Computed values

PBE0-D3(BJ) on r²SCAN+rVV10 geometries predicts that the reaction S-S + H2O → S-OH + H-S of one molecule with one S-S bond in amorphous-phase GeS2 (selected S–S bond, r = 2.06 Å, low TS energy, attacked S bound to 1 S and 1 Ge, leaving S bound to 1 S and 1 Ge at 106° to the bond) (remark: not checked against measurements; a learned potential made the glass) has an energy of the molecular precursor state relative to the gas-phase molecule plus the empty glass of -0.28 eV.

rev-vdW-DF2 on r²SCAN+rVV10 geometries gives the reaction Si-O + HCl → Si-Cl + H-O of one molecule with one Si-O bond in amorphous Si4O5N2 (at one 1.63 Å bond picked for a low transition state, with the attacked Si bonded to 3 O and 1 N, and the leaving O to 2 Si at an angle of 131° to the bond) (remark: not checked against measurements; a learned potential made the glass) an energy of the molecular precursor state relative to the gas-phase molecule plus the empty glass of -0.40 eV.

rev-vdW-DF2 on r²SCAN+rVV10 geometries gives the reaction P=O + H2 → P(H)-OH of one molecule with one P=O bond in phosphosilicate glass (PSG) with P:Si = 1:8 (Si32P4O74 model) (for one 1.45 Å P=O bond chosen for a low-energy transition state, attacked P bonded to 4 O, double-bonded O to 1 P) (remark: not checked against measurements; the glass is a bond-switching model) an energy of the molecular precursor state relative to the gas-phase molecule plus the empty glass of 0.22 eV.

r²SCAN on r²SCAN+rVV10 geometries predicts that the reaction Si-N + H2 → Si-H + H-N of one molecule with one Si-N bond in amorphous-phase Hf2Si2O5N2 (at one 1.74 Å bond picked as typical, with the attacked Si bonded to 1 O and 3 N, and the leaving N to 2 Si and 1 Hf at angles of 91° and 138° to the bond) (remark: not checked against measurements; a learned potential made the glass; the search is unsure in glasses with a metal) has an energy of the molecular precursor state relative to the gas-phase molecule plus the empty glass of -0.10 eV.

r²SCAN on r²SCAN+rVV10 geometries gives the reaction Si-C + H2 → Si-H + H-C of one molecule with one Si-C bond in hydrogenated amorphous silicon carbonitride (SiCN:H) with 21% H (modelled as Si46N32C26H28) (at one 2.09 Å bond picked for a low transition state, with the attacked Si bonded to 2 N and 2 C, and the leaving C to 1 H and 3 Si at angles of 101°, 111° and 129° to the bond) (remark: not checked against measurements; the glass is a bond-switching model; this glass's gap and easiest reactions may be those of defects) an energy of the molecular precursor state relative to the gas-phase molecule plus the empty glass of 0.89 eV.